DFT results

pristine TiN(100) against an amorphous SiO2 surface carrying 4.1 OH groups per nm², initial uptake of (1-ethyl-1,4-cyclohexadiene)(ethylbenzene)ruthenium after the inhibitor trimethoxy(propyl)silane (100 Pa; a layer with a one-molecule gap in each cell wherever it stays), 10 Pa precursor partial pressure / transition-state theory on optB88-vdW//r2SCAN+rVV10 (no better than guessing on published processes) (remark: r2SCAN+rVV10 missed its lab check on sticking probabilities; first steps on ideal surfaces, not a film's selectivity; one patch of a glass that a learned potential made; the limits are for a further step that takes 1 s or no time; the reference surface relaxed to a lower form; the slab has a lower form; this approach missed its lab check on selectivity; uptake on SiO2 is rough; uptake on TiN(100) may be too low) / lower limit of log10 of the uptake rate on TiN(100) over that on SiO2 (250 °C) 10.4 / lower limit of log10 of the uptake rate on TiN(100) over that on SiO2 (350 °C) 8.9 / upper limit of log10 of the uptake rate on TiN(100) over that on SiO2 (250 °C) 12.1 / upper limit of log10 of the uptake rate on TiN(100) over that on SiO2 (350 °C) 12.6